Simulation summary

Compound  Space group  Method  Result
F8TaY  #221  r²SCAN+rVV10  calculated density 5.79 g/cm³; energy above the lowest-energy combination of other phases 128 meV atom⁻¹; E_coh per atom 5.76 eV/atom
Pt3Ru2V5  #65  r²SCAN  calculated density 12.38 g/cm³; energy above the lowest-energy combination of other phases 43 meV atom⁻¹; E_coh per atom 5.79 eV/atom; N(E_F) 0.49 per eV per atom
Ga2TaO3  Pc  r²SCAN  calculated density 7.30 g/cm³; energy above the lowest-energy combination of other phases 62 meV atom⁻¹; E_coh per atom 5.73 eV/atom; N(E_F) 0.10 per eV per atom
GeRu  #221  r²SCAN  calculated density 10.58 g/cm³; E_coh per atom 5.30 eV/atom; N(E_F) 0.182 per eV per atom
O6RhWY  #4  r²SCAN  calculated density 6.25 g/cm³; energy above the lowest-energy combination of other phases 127 meV atom⁻¹; E_coh per atom 6.15 eV/atom
CrN4Ti3  #221  r²SCAN  calculated density 5.59 g/cm³; energy above the lowest-energy combination of other phases 20 meV atom⁻¹; E_coh per atom 6.24 eV/atom; N(E_F) 0.38 per eV per atom
Be5MgMn3Nb3  #156  r²SCAN  calculated density 5.65 g/cm³; energy above the lowest-energy combination of other phases 138 meV atom⁻¹; E_coh per atom 4.16 eV/atom; N(E_F) 0.59 per eV per atom
CdCs2I6Sr  #14  r²SCAN+rVV10  calculated density 4.56 g/cm³; energy above the lowest-energy combination of other phases 29 meV atom⁻¹; E_coh per atom 2.86 eV/atom
Ge3MgMn4  #194  r²SCAN  calculated density 6.29 g/cm³; energy above the lowest-energy combination of other phases 70 meV atom⁻¹; E_coh per atom 3.44 eV/atom; N(E_F) 0.41 per eV per atom
Fe2Pd3  #63  r²SCAN  calculated density 10.10 g/cm³; energy above the lowest-energy combination of other phases 33 meV atom⁻¹; E_coh per atom 4.44 eV/atom; N(E_F) 0.52 per eV per atom
Ge5Mn6SiTa3Ti3  #38  r²SCAN  calculated density 8.65 g/cm³; energy above the lowest-energy combination of other phases 20 meV atom⁻¹; E_coh per atom 5.01 eV/atom; N(E_F) 0.38 per eV per atom
CoGaSb3Sn2  #8  r²SCAN+rVV10  calculated density 6.87 g/cm³; energy above the lowest-energy combination of other phases 226 meV atom⁻¹; E_coh per atom 3.23 eV/atom; N(E_F) 0.44 per eV per atom
Hg3K6PbSn2  #63  r²SCAN+rVV10  calculated density 5.08 g/cm³; energy above the lowest-energy combination of other phases 31 meV atom⁻¹; E_coh per atom 1.76 eV/atom; N(E_F) 0.04 per eV per atom
CuNiO2  #67  r²SCAN+U  calculated density 6.81 g/cm³; energy above the lowest-energy combination of other phases 61 meV atom⁻¹
GeReS3  #1  vdW-DF-cx  calculated density 5.81 g/cm³; energy above the lowest-energy combination of other phases 46 meV atom⁻¹
CoRu7Sb4Sc4  #215  r²SCAN  calculated density 9.37 g/cm³; energy above the lowest-energy combination of other phases 37 meV atom⁻¹; E_coh per atom 5.30 eV/atom; N(E_F) 0.14 per eV per atom
CuIrSi2  #11  r²SCAN  calculated density 9.08 g/cm³; E_coh per atom 5.42 eV/atom; N(E_F) 0.361 per eV per atom
SnSr2Tl2Zn  #156  r²SCAN  calculated density 7.32 g/cm³; E_coh per atom 2.55 eV/atom; N(E_F) 0.139 per eV per atom
CsTe3I  P2  r²SCAN  calculated density 4.44 g/cm³; energy above the lowest-energy combination of other phases 59 meV atom⁻¹; E_coh per atom 2.40 eV/atom
AgZnBSe3  Pc  r²SCAN+rVV10  calculated density 5.78 g/cm³; energy above the lowest-energy combination of other phases 39 meV atom⁻¹; E_coh per atom 3.56 eV/atom
LiMgPdSn-type CoFeGeMn  -  r²SCAN  calculated density 8.82 g/cm³; energy above the lowest-energy combination of other phases 129 meV atom⁻¹; E_coh per atom 4.20 eV/atom; N(E_F) 0.48 per eV per atom
AsLiMoS  #160  r²SCAN+rVV10  calculated density 5.44 g/cm³; energy above the lowest-energy combination of other phases 64 meV atom⁻¹; E_coh per atom 4.27 eV/atom
NY3  #156  r²SCAN  calculated density 4.92 g/cm³; energy above the lowest-energy combination of other phases 20 meV atom⁻¹; E_coh per atom 5.25 eV/atom; N(E_F) 0.47 per eV per atom
O3SrTc  #62  GGA-PBEsol  calculated density 6.43 g/cm³; energy above the lowest-energy combination of other phases -26 meV atom⁻¹